We ran rev-vdW-DF2 on the Al_In^0 defect in AlInAg2Pd2Zr2 [P-4m2] (32-atom cell, μi = μi(pure element)) (remark: doubtful: it includes the strain energy of another functional's geometry) and found that its ΔEf is -0.3 eV.

We ran r2SCAN+rVV10 on PbGeI4 [C2/m] and found that its unit-cell parameter a is 14.22 Å, its cell parameter along the b axis is 4.364 Å, its unit-cell edge length c is 7.689 Å and its interaxial angle β in the conventional cell is 100.7 °.

We ran rev-vdW-DF2 on the (100) face of HfMg2O4 [C2/m] (10.6 Å thick) and found that its electron affinity is 2.6 eV.

When RuNb4 [C2/m] is calculated with DFT-PBEsol, the DOS within ~0.2 eV of EF is 0.764 states/eV per atom, the shear modulus (VRH average) is 75.23 GPa, the Hill-averaged Young's modulus is 201.6 GPa, the νH is 0.340, the polycrystalline P-wave velocity is 5.728 km/s and the transverse wave speed cT in a polycrystalline solid is 2.819 km/s.

When the (110) face of Pd2Sc2Ge [C2/c] (9.5 Å thick) is calculated with DFT-PBEsol, the calculated energy band gap is 0.0 eV.

When a sheet of Pt2TiTa2Se10 [Cm] (layer number N = 1) is calculated with HSE06+D3(BJ) (remark: doubtful: it includes the strain energy of another functional's geometry), the formation energy from the elements is -0.6 eV/atom.

We ran DFT (LDA) on the Ag_In defect in In2ZnZr3 [P4/mmm] (1 out of 18) (remark: doubtful: it includes the strain energy of another functional's geometry) and found that its substitution energy E_sub is 0.5 eV.

We ran DFT-r2SCAN on the Zn_Mg^0 defect (next to 8 Mg and 2 Zn) in ZnMg11Ba [P-1] (26-atom simulation cell) and found that its average outward displacement of the defect's nearest neighbors is -0.077 Å and its largest host-atom relaxation distance is 0.108 Å.

When the (11-20) face of Sn4CuAu2Co [P3m1] (10.3 Å thick) is calculated with DFT-PBEsol, the DOS within ~0.2 eV of EF is 0.619 states/eV per atom.

We ran DFT (LDA) on Al18Ni3Ti2Ta [C2] and found that its calculated energy band gap is 0.0 eV.

When Ti3Nb2Al2 [R-3m] is calculated with GAM, the atomic volume is 17 Å3/atom.

We ran DFT-HSE06 on the (110) surface of TiNb4 [C2/m] (13.0 Å film) and found that its DOS within ~0.2 eV of EF is 1.014 states/eV per atom.

We ran DD-PBE0 on the V_Se^0 defect (site 2 of 3) in Ga4Se3S [Pmn21] (32-atom simulation cell) and found that its calculated largest gap near EF is 1.126 eV and its calculated energy separation between the highest filled and lowest empty states is 1.126 eV.

We ran r2SCAN+rVV10 on the V_Se^0 defect (site 2 of 6) in Mo3WS2Se6 [Pm] (24-atom simulation cell) and found that its average outward displacement of the defect's nearest neighbors is -0.047 Å and its largest host-atom relaxation distance is 0.072 Å.

When the (101) face of Ag4HfSc [P4/mmm] (13.0 Å thick) is calculated with DFT-PBEsol, the DOS within ~0.2 eV of EF is 0.811 states/eV per atom.

We ran DFT-r2SCAN on the (100) face of Ru2YGe2 [I4/mmm] (4.2 Å thick) and found that its γ_surf is 1.9 J/m².

When W2MoVO8 [Cmmm] is calculated with DFT-PBEsol (remark: doubtful), the min. optical phonon freq. at Γ (imag. as negative) is -222.2 cm-1.

We ran PET-OMat-S (machine-learned potential) on a vanadium atom occupying a Ti lattice site (site 1 of 2) in Nb2Ti5HfN8 [I4/mmm] (1 out of 10) and found that its substitution energy E_sub is 1.6 eV.

We ran DFT-HSE06 on the (010) face of ZnBaO2 [Pna21] (11.0 Å thick) and found that its ionization energy is 4.5 eV.

We ran AM05 on the (010) face of Zn3Rh2Mg [P21/m] (6.0 Å thick) and found that its calculated energy band gap is 0.0 eV.

We ran optB88-vdW on the Lu_Rh^0 defect (next to 6 Lu and 3 Sn) in SnRhLu [P31m] (27-atom simulation cell) and found that its DOS within ~0.4 eV of EF is 0.497 states/eV per atom.

We ran rMS-RPBEl on the (010) face of Hg3S2Se [Cc] (19.0 Å thick) (remark: doubtful: it includes the strain energy of another functional's geometry) and found that its γ_surf is 0.0 J/m².

We ran DFT-PBEsol on the V_Al^0 defect (8-fold site) in Al4CuCoTi2 [R-3m] (32-atom simulation cell) and found that its DOS within ~0.4 eV of EF is 0.721 states/eV per atom, its spin polarization near EF is 9.76 %, its total magnetization of the cell is 2.148 Bohr magnetons and its maximum spin magnetic moment on a single atom is 0.559 Bohr magnetons.

We ran r2SCAN+rVV10 on the V_Hf^0 defect (site 1 of 2) in SnHf2S4Se2 [Cm] (27-atom cell, μi = μi(pure element)) (remark: doubtful: it includes the strain energy of another functional's geometry) and found that its ΔEf is 8.2 eV.

We ran DFT (LDA) on Au6GeBi2 [P-3m1] and found that its calculated energy band gap is 0.0 eV.

When the (100) surface of RuCo4Ni2 [I4mm] (3.8 Å film) is calculated with BEEF-vdW, the net magnetic moment μ is 1.2 Bohr magnetons per atom.

We ran r2SCAN+SOC on NbZr3C2N2 [R-3m] and found that its DOS within ~0.4 eV of EF is 0.301 states/eV per atom.

We ran HSE06@PBE on the (11-20) surface of HgMgTe2 [R3m] (6.9 Å film) and found that its calculated Eg^dir is 1.975 eV.

We ran DFT-r2SCAN on the V_Ni^0 defect (site 2 of 3) in Ni3RhFe4 [Pmma] (32-atom simulation cell) and found that its average outward displacement of the defect's nearest neighbors is -0.024 Å and its largest host-atom relaxation distance is 0.230 Å.

We ran DFT-PBEsol on I substituting for Te in Y2TeS [R3m] (1 in 13) (remark: doubtful: the average over energy may be far from the value at the Fermi level itself, and can even change the other way) and found that its DOS within ~0.4 eV of EF is 0.347 states/eV per atom.

When the (010) face of Ni4Pt3Fe [Immm] (7.5 Å thick) is calculated with DFT-r2SCAN, the γ_surf is 2.3 J/m².

When Pt substituting for Au in Ti3Ni2Au3 [P-62m] (1 in 9) is calculated with rev-vdW-DF2, the DOS within ~0.4 eV of EF is 0.889 states/eV per atom.